Mo2As3 (C2/m, no. 12) by SevenNet-l3i5 (machine-learned potential) → formation energy per atom -0.30 eV/atom
HfTiRuN3 (P3m1, no. 156) by RPBE → formation energy per atom -1.01 eV/atom